{"compound": "Fe2AgGe", "space_group": "I4/mmm", "method": "r2SCAN", "largest site-resolved magnetic moment [μ_B]": 2.80, "Js [T]": 0.00, "magnitude of the spin polarisation of the Fermi-level density of states [%]": 0.00, "E(lowest non-FM order) − E(FM) [meV per magnetic atom]": -5}
{"compound": "IrWO5", "space_group": "Cc", "method": "r2SCAN+rVV10", "remark": "the magnetic order is undecided", "largest site-resolved magnetic moment [μ_B]": 0.11, "Js [T]": 0.01, "magnitude of the spin polarisation of the Fermi-level density of states [%]": 5, "E(lowest non-FM order) − E(FM) [meV per magnetic atom]": 1}
{"compound": "MgFeGa", "space_group": "C2/c", "method": "r2SCAN", "largest site-resolved magnetic moment [μ_B]": 2.59, "Js [T]": 0.00, "magnitude of the spin polarisation of the Fermi-level density of states [%]": 0.00, "E(lowest non-FM order) − E(FM) [meV per magnetic atom]": -24}
{"compound": "V4Zn2N", "space_group": "Fd-3m", "method": "r2SCAN", "remark": "the magnetic order is undecided", "largest site-resolved magnetic moment [μ_B]": 0.94, "Js [T]": 0.08, "magnitude of the spin polarisation of the Fermi-level density of states [%]": 8, "E(lowest non-FM order) − E(FM) [meV per magnetic atom]": 0.8}
{"compound": "BaHfTe2", "space_group": "Cmcm", "method": "r2SCAN", "remark": "the magnetic order is undecided", "largest site-resolved magnetic moment [μ_B]": 0.14, "Js [T]": 0.02, "magnitude of the spin polarisation of the Fermi-level density of states [%]": 43}
{"compound": "Mg2MnSnO6", "space_group": "Ibca", "method": "r2SCAN+U+rVV10", "largest site-resolved magnetic moment [μ_B]": 2.70, "Js [T]": 0.00, "E(lowest non-FM order) − E(FM) [meV per magnetic atom]": -2}
{"compound": "Sr6(O2)7", "space_group": "C2/m", "method": "r2SCAN+rVV10", "largest site-resolved magnetic moment [μ_B]": 0.57, "Js [T]": 0.00}
{"compound": "CaCdVO3Te", "space_group": "P21", "method": "r2SCAN", "remark": "the magnetic order is undecided", "largest site-resolved magnetic moment [μ_B]": 0.73, "Js [T]": 0.08, "E(lowest non-FM order) − E(FM) [meV per magnetic atom]": 0.0}
{"compound": "Cu3WO5", "space_group": "Pc", "method": "r2SCAN+U", "largest site-resolved magnetic moment [μ_B]": 0.59, "Js [T]": 0.00, "E(lowest non-FM order) − E(FM) [meV per magnetic atom]": -45}
{"compound": "GaMoO4", "space_group": "I41md", "method": "r2SCAN+U", "largest site-resolved magnetic moment [μ_B]": 0.54, "Js [T]": 0.00, "E(lowest non-FM order) − E(FM) [meV per magnetic atom]": -9}
{"compound": "KTiF4", "space_group": "Pnma", "method": "r2SCAN+U", "largest site-resolved magnetic moment [μ_B]": 0.70, "Js [T]": 0.00, "E(lowest non-FM order) − E(FM) [meV per magnetic atom]": -8}
{"compound": "Y2CoSnO6", "space_group": "P21/c", "method": "r2SCAN+U+rVV10", "largest site-resolved magnetic moment [μ_B]": 2.61, "Js [T]": 0.00, "E(lowest non-FM order) − E(FM) [meV per magnetic atom]": -3}
{"compound": "Fe2OsAl", "space_group": "P42/mmc", "method": "r2SCAN", "largest site-resolved magnetic moment [μ_B]": 2.93, "Js [T]": 1.33, "magnitude of the spin polarisation of the Fermi-level density of states [%]": 10, "E(lowest non-FM order) − E(FM) [meV per magnetic atom]": 47}
{"compound": "Sc11TiCo7B16", "space_group": "P6/mmm", "method": "r2SCAN", "remark": "the magnetic order is undecided", "largest site-resolved magnetic moment [μ_B]": 1.66, "Js [T]": 0.29, "magnitude of the spin polarisation of the Fermi-level density of states [%]": 6, "E(lowest non-FM order) − E(FM) [meV per magnetic atom]": 1}
{"compound": "MnFe6In4TiO18", "space_group": "P21212", "method": "r2SCAN+U", "largest site-resolved magnetic moment [μ_B]": 4.24, "Js [T]": 0.00, "E(lowest non-FM order) − E(FM) [meV per magnetic atom]": -187}
{"compound": "Ni6Ir", "space_group": "C2", "method": "r2SCAN", "largest site-resolved magnetic moment [μ_B]": 0.90, "Js [T]": 0.79, "magnitude of the spin polarisation of the Fermi-level density of states [%]": 64, "E(lowest non-FM order) − E(FM) [meV per magnetic atom]": 16}
{"compound": "CaBiFeO4", "space_group": "I4mm", "method": "r2SCAN+U", "largest site-resolved magnetic moment [μ_B]": 3.85, "Js [T]": 0.00, "E(lowest non-FM order) − E(FM) [meV per magnetic atom]": -235}
{"compound": "BaSc2Sn3", "space_group": "C2/m", "method": "r2SCAN", "remark": "the magnetic order is undecided", "largest site-resolved magnetic moment [μ_B]": 0.29, "Js [T]": 0.03, "magnitude of the spin polarisation of the Fermi-level density of states [%]": 19, "E(lowest non-FM order) − E(FM) [meV per magnetic atom]": 0.0}
{"compound": "FeNiAs", "space_group": "P4/nmm", "method": "r2SCAN", "largest site-resolved magnetic moment [μ_B]": 2.75, "Js [T]": 0.81, "magnitude of the spin polarisation of the Fermi-level density of states [%]": 23, "E(lowest non-FM order) − E(FM) [meV per magnetic atom]": 8}
{"compound": "FeV3S4Cl4", "space_group": "Cc", "method": "r2SCAN+rVV10", "remark": "the magnetic order is undecided", "largest site-resolved magnetic moment [μ_B]": 3.48, "Js [T]": 0.05}
{"compound": "K2Fe2VO5(PO4)", "space_group": "C2/m", "method": "r2SCAN+U", "largest site-resolved magnetic moment [μ_B]": 3.98, "Js [T]": 0.00, "E(lowest non-FM order) − E(FM) [meV per magnetic atom]": -125}
{"compound": "Fe3O5", "space_group": "P21/c", "method": "r2SCAN+U", "largest site-resolved magnetic moment [μ_B]": 3.91, "Js [T]": 0.00, "E(lowest non-FM order) − E(FM) [meV per magnetic atom]": -181}
{"compound": "LiGd4H3Cl8", "space_group": "Pm", "method": "r2SCAN", "remark": "the magnetic order is undecided", "largest site-resolved magnetic moment [μ_B]": 6.88, "Js [T]": 0.00, "E(lowest non-FM order) − E(FM) [meV per magnetic atom]": -19}
{"compound": "HoMnPS", "space_group": "C2/m", "method": "r2SCAN+rVV10", "remark": "4f moments left out", "largest site-resolved magnetic moment [μ_B]": 4.33, "Js [T]": 0.00, "E(lowest non-FM order) − E(FM) [meV per magnetic atom]": -282}